Calculated properties

As measured, unstrained SnZnO3 (R3c) has a band gap of 3.4 eV. According to GGA-PBEsol, LiNbO3-type SnZnO3 (space group R3c) (under biaxial strain of +3% in the (11-20) plane) has a theoretical minimum direct band gap of 0.921 eV.

At the MACE-MPA-0 (machine-learned potential) level, CaCdO2 (calcium cadmium oxide) (space group P3_121) shows an elastic constant C44 of 17.84 GPa, a polycrystalline Poisson's ratio ν (Hill average) of 0.378, a longitudinal wave velocity of the polycrystalline aggregate of 4.976 km/s, a vt (polycrystal) of 2.207 km/s and a ΘD (elastic) of 288.8 K.